DFT results

Hf2 Mg1 Zn6 (P6/mmm) by r2SCAN → Hf 5d PDOS at EF (states/eV/Hf atom) 0.92, Zn 3d PDOS at EF (states/eV/Zn atom) 0.013